First-principles data

The initial uptake of tetrakis(dimethylamido)hafnium with no inhibitor on bare W(110) versus bare amorphous HfO2 (precursor gas at 10 Pa) was studied in transition-state theory on optB88-vdW//r2SCAN+rVV10 (no better than guessing on published processes) (remark: r2SCAN+rVV10 missed its lab check on sticking probabilities; first steps on ideal surfaces, not a film's selectivity; one patch of a glass that a learned potential made; this approach missed its lab check on selectivity; uptake on W(110) may be too high; uptake on bare HfO2 may be too high), where its log10 of the uptake rate on W(110) over that on bare HfO2 (150 °C) equals 0.0, its log10 of the uptake rate on W(110) over that on bare HfO2 (250 °C) equals 0.0 and its log10 of the uptake rate on W(110) over that on bare HfO2 (350 °C) equals 0.0.